PbSiCTe [R3m], at 1 GPa / r2SCAN+rVV10 / (V − V_0)/V_0: -3.924 %
LiLaTi2O6 [I-42m], at 1.5 GPa / PBE / (V − V_0)/V_0: -0.924 %
PbZnSe2 [P3m1], at 1 GPa / PBE / (V − V_0)/V_0: -2.963 %
NbSi4C3Ge2 [P3m1], at 9 GPa / PBEsol / (V − V_0)/V_0: -5.758 %
MgCd2Mn3Te6 [P4/mmm], at 1 GPa / PBEsol / (V − V_0)/V_0: -1.817 %
TaVO5 [I4mm], at 4 GPa / PBEsol / (V − V_0)/V_0: -2.650 %
Os [P63/mmc], at 5 GPa / r2SCAN / (V − V_0)/V_0: -1.113 %
Sr2BiTaO6 [P4/mmm], at 3 GPa / PBE / (V − V_0)/V_0: -2.495 %